Calculated properties

DFT-r2SCAN gives tetragonal LaCu2Si2 in #139 (remark: not checked against measurements) a Si s-orbital share of the PDOS at E_F of 3 %, a Si-p fraction of the projected DOS at the Fermi energy of 39 % and a percentage Si d character of the projected density of states at the Fermi level of 1 %.